| formula | case | theory | remark | binding energy of H referenced to interstitial H (5.7 Å into the amorphous Si₃N₄), Fermi energy at mid-gap of Al₀.₂₅Ga₀.₇₅N, positive = bound [eV] |
|---|---|---|---|---|
| an N dangling bond (backed by two Si) with added H near the interface of Si3N4 on the polar faces of Al0.25Ga0.75N | 3.4 Å into the amorphous Si3N4 from interface 2, the N face, (000-1), of Al0.25Ga0.75N against Si3N4 | DFT-r2SCAN | one site in one model; a lower structure may be missing; not checked against measurements | 1.69 |